First-principles data

- Y5RhIr4 intermetallic in P4/mmm: DFT (r2SCAN) cell volume per atom 19.9 A^3/atom
- δ-tantalum nitride in Fm-3m: DFT (r2SCAN) perceptual lightness L* 96, CIELAB red-green coordinate a* 2, CIELAB b* (+ yellow, − blue) 0.00, C* 2